Computed values

r²SCAN gives orthorhombic HgZn2Se3 [Cmc2_1] a magnetic moment of 0.0 μB per atom.
r²SCAN gives rhombohedral ScZr4C3ON [R3m] a magnetic moment of 0.0 μB per atom.
As measured, MnSi (P213) has a saturation moment per atom of 0.2 μB (below Curie temperature). r²SCAN predicts that B20 manganese monosilicide [P2_13] has a magnetic moment of 1.0 μB per atom.
r²SCAN predicts that La8TcNi [I-4m2] has a magnetic moment of 0.0 μB per atom.
r²SCAN gives melilite-type Ca2Al2GeO7 a magnetic moment of 0.0 μB per atom.
r2SCAN+rVV10 predicts that LiIn3As2Se2 [P-4m2] has a magnetic moment of 0.0 μB per atom.
PBEsol gives rhombohedral LaTh3C2As2 [R-3m] a magnetic moment of 0.0 μB per atom.
HSE06 gives tetragonal SrMnBiH [P4/nmm] a magnetic moment of 0.0 μB per atom.
r²SCAN gives trigonal CsNdSb4O12 [P-31m] (remark: 4f moments left out) a magnetic moment of 0.0 μB per atom.
r2SCAN+rVV10 predicts that TaZn2 [Fd-3m] has a magnetic moment of 0.0 μB per atom.
r²SCAN gives LiMgTa2O4F [P-6c2] a magnetic moment of 0.0 μB per atom.
r²SCAN gives Ca4NdO5 [C2/m] (remark: 4f moments left out) a magnetic moment of 0.0 μB per atom.
r²SCAN gives tetragonal iron germanium sulfide (Fe2GeS4) [I-42m] a magnetic moment of 0.0 μB per atom.
r²SCAN gives triclinic Cs2TiMo3O12 [P1] a magnetic moment of 0.0 μB per atom.
r2SCAN+U predicts that orthorhombic GeMoO4 [Cmmm] has a magnetic moment of 0.0 μB per atom.
r2SCAN+U gives orthorhombic CsNi2CoO6 [Cmcm] a magnetic moment of 0.0 μB per atom.